With DFT-r2SCAN, we obtain for a neutral fluorine vacancy defect in cubic LuF3 in Pm-3m (32-atom cell) (remark: doubtful: the result may have an error that comes from the set-up or the analysis) a largest on-site spin moment of 0.045 μ_B.

Calculations on a neutral manganese vacancy defect in α-PbCl2-type MnF2 (24-atom cell) with DFT-PBEsol (remark: not the ground state) yield a computed widest DOS gap near the Fermi level E_F of 0.503 eV and a computed HOMO-LUMO energy gap ΔE_HL of 0.216 eV. When undoped MnF2 (phase not stated) is measured, the band gap is 9.9 eV (polymorph uncertain).

With DFT-PBEsol, we obtain for the (111) surface of L12 VPd3 (8.9 Å film) (remark: doubtful: the cell isn't fully relaxed) a net magnetic moment μ of 0.19 Bohr magnetons per atom.

With DFT-r2SCAN, we obtain for tetragonal CuAuIn4 in I422 (remark: doubtful) an excess enthalpy over a mechanical mixture of I4/mcm AuIn2 and I4/mcm CuIn2 of -3.751 meV/atom.

Calculations on the (100) surface of tetragonal BaMgBi2 in P4/nmm (7.0 Å film) with DFT-HSE06 yield a workfunction of 3.87 eV.

With DFT (LDA), we obtain for orthorhombic GeCSi6 in Cmm2 (remark: doubtful: it includes the strain energy of another functional's geometry) an excess enthalpy over a mechanical mixture of Cmme GeSi3 and Cmme CSi3 of -80.57 meV/atom.

With DFT-r2SCAN, we obtain for substitutional vanadium on the tin site (site 3 of 3) in monoclinic Bi2Sn3As6 in Cm (1 in 9) a net magnetic moment of the simulation cell (spin only) of 3.022 μ_B and a largest on-site spin moment of 2.706 μ_B.

Calculations on a neutral Al vacancy in Sc2Cu3Al in P63/mmc (36-atom cell, from the pure elements) with DFT-PBEsol yield an energy of formation of 2.70 eV.

With r2SCAN+D3(BJ)-ATM, we obtain for the (001) surface of tetragonal AuCu in I4_1/amd (12.0 Å film) (remark: doubtful) an average DOS within approximately ±0.2 eV of the Fermi level of 0.338 states/eV per atom.

With DFT-PBEsol, we obtain for substitutional manganese on the titanium site (15-fold site) in hexagonal Ti5Sn3 in P6_3/mcm (1 in 20) an average DOS within approximately ±0.4 eV of the Fermi level of 0.899 states/eV per atom, a spin polarization near the Fermi level of 1.07 %, a net magnetic moment of the simulation cell (spin only) of 3.942 μ_B and a largest on-site spin moment of 3.478 μ_B.

Calculations on the (10-10) surface of rhombohedral Cs2InBiI6 in R-3 (7.7 Å film) with r2SCAN+D3(BJ) yield a surface energy σ of 0.19 J/m^2.

Calculations on the (101) surface of tetragonal Y3PdCu2 in P4/mmm (9.8 Å film) with DFT-HSE06 yield an average DOS within approximately ±0.2 eV of the Fermi level of 0.723 states/eV per atom.

With DFT-r2SCAN, we obtain for the (10-10) surface of trigonal NbFe3Ga2 in P-3m1 (7.1 Å film) an average DOS within approximately ±0.2 eV of the Fermi level of 0.706 states/eV per atom, a spin polarization near the Fermi level of -29.70 % and a largest on-site spin moment of 2.737 μ_B.

With DFT-r2SCAN, we obtain for BeZnGe2As4 in I-4 a C33 of 124.9 GPa, a C44 of 63.68 GPa, a Voigt-Reuss-Hill Poisson ratio ν_VRH of 0.223, a polycrystalline longitudinal elastic wave velocity v_l of 5.281 km/s, an isotropic aggregate V_S of 3.155 km/s and a Debye temperature Θ_D from the average sound velocity of 376.1 K.

With DFT-HSE06, we obtain for the (100) surface of orthorhombic MnNi5 in Cmmm (7.0 Å film) (remark: doubtful: it includes the strain energy of another functional's geometry) a surface energy σ of 1.77 J/m^2.

With r2SCAN+D3(BJ)-ATM, we obtain for orthorhombic ZrSSe in Pmn2_1 an electron effective mass m* of 0.70 m0.

With DFT-PBEsol, we obtain for the (100) surface of tetragonal CaFePN in P4/nmm (3.6 Å film) a surface energy σ of 1.81 J/m^2.

Calculations on orthorhombic SnSi3C in Imm2 with HISS yield an average DOS within approximately ±0.4 eV of the Fermi level of 0.022 states/eV per atom.

With DFT-HSE06, we obtain for the (101) surface of tetragonal Ta4FeRh in P4/mcc (5.9 Å film) an average DOS within approximately ±0.2 eV of the Fermi level of 0.627 states/eV per atom.

Calculations on a neutral gallium vacancy defect (site 1 of 8) in triclinic Ga8P5As3 in P1 (32-atom cell, from the pure elements) with TM (remark: doubtful: it includes the strain energy of another functional's geometry) yield an energy of formation of 4.10 eV.

With DFT-r2SCAN, we obtain for a neutral silicon vacancy defect (next to 3 Ni and 6 Ta) in hexagonal TaNiSi in P-62m (27-atom cell) an average DOS within approximately ±0.4 eV of the Fermi level of 0.652 states/eV per atom.

Calculations on the (110) surface of half-Heusler MgPdSb (19.9 Å film) with DFT-HSE06 (remark: doubtful: it includes the strain energy of another functional's geometry) yield a surface energy σ of 0.93 J/m^2.

Calculations on a 2D form of monoclinic W2S3Se in Cm (2 layers) with PET-OMat-S+D3(BJ) (machine-learned potential) yield a cleaving energy of 0.55 J/m^2.

With r2SCAN+D3(BJ), we obtain for a neutral selenium vacancy defect in orthorhombic Sc3Se in Pnma (32-atom cell, Se-rich) an energy of formation of 4.74 eV.

Calculations on Ag8Cu in P-1 with DFT-r2SCAN yield a length of lattice vector a of 4.965 Å, a cell parameter along the b axis of 4.981 Å, a c-axis lattice parameter of 6.380 Å, a crystal density of 10.25 g/cm^3, a mean NN distance of 2.811 Å and a shortest interatomic distance of 2.791 Å.

Calculations on the (100) surface of tetragonal Ti2CuH2 in I4/mmm (4.7 Å film) with DFT-HSE06 yield a workfunction of 3.42 eV.

With DFT-PBEsol, we obtain for orthorhombic CoCu8 in Immm a length of lattice vector a of 3.569 Å, a cell parameter along the b axis of 7.513 Å, a c-axis lattice parameter of 7.517 Å, a crystal density of 9.347 g/cm^3, a mean NN distance of 2.492 Å and a mean separation ⟨d⟩ between cobalt and its 12 closest neighbors of 2.503 Å.

With DFT-r2SCAN, we obtain for substitutional zinc on the lithium site in monoclinic Na2Li2RuO4 in C2/m (1 in 6) (remark: not the ground state) a length of lattice vector a of 10.63 Å, a cell parameter along the b axis of 3.185 Å, a c-axis lattice parameter of 7.653 Å, a ⟨d⟩ from the doped site to its 4 NNs of 1.948 Å and a volume change per atom of 1.909 %.

Calculations on tetragonal Sc2InAlN4 in P4/mmm with DFT-HSE06 yield a computed widest DOS gap near the Fermi level E_F of 2.010 eV and a computed HOMO-LUMO energy gap ΔE_HL of 2.010 eV.

With MACE-MPA-0 (machine-learned potential), we obtain for Zn substituting for Cu (next to 6 Au and 6 Cu) in Au4Cu5 in I4/mmm (1 in 15) an energy of substitution of -0.38 eV.

Calculations on the (010) surface of orthorhombic YRhGa in Pnma (4.3 Å film) with DFT-r2SCAN (remark: doubtful) yield an average DOS within approximately ±0.2 eV of the Fermi level of 0.771 states/eV per atom.

With HSE12s, we obtain for the (10-10) surface of Zr3Pt2AuAl3 in P-62m (17.7 Å film) a computed VBM–CBM gap of 0.00 eV.